First-principles data

alpha-GaN, Vac<sub>Ga</sub>–Mg<sub>Ga</sub>, spin-3/2 center with charge -1 and roughly C1 symmetry by HSE06 hybrid DFT -> net spin on all the Ga atoms -0.04 electrons, net spin on all the Mg atoms 0.00 electrons, net spin on all the N atoms 3.03 electrons
monoclinic InGaZnO<sub>4</sub> [P2/m, No. 10], H<sub>i</sub>–Vac<sub>Ga</sub>, row-ordered Ga/Zn, q = -1, S = 1/2, approximately C1 symmetry by r2SCAN on HSE06 geometries (remark: this charge is never the stable one) -> net spin on all the Ga atoms -0.01 electrons, net spin on all the H atoms 0.00 electrons, net spin on all the In atoms 0.00 electrons, net spin on all the O atoms 0.95 electrons, net spin on all the Zn atoms 0.06 electrons
β-Ga2O3 [C2/m], Ni on Ga's site, charge 0, spin 1/2, on the Ga site with 6 O at a mean 2.00 Å, about C1 symmetry by HSE06 hybrid DFT -> net spin on all the Ga atoms 0.01 electrons, net spin on all the Ni atoms 0.90 electrons, net spin on all the O atoms 0.09 electrons